[r²SCAN+rVV10] La4SiPSe2 (P2/m): states at the Fermi level per eV per atom of its element (La 5d) = 0.40, states at the Fermi level per eV per atom of its element (La 4f) = 0.056, states at the Fermi level per eV per atom of its element (Si 3p) = 0.14, states at the Fermi level per eV per atom of its element (P 3p) = 0.048, states at the Fermi level per eV per atom of its element (Se 4p) = 0.048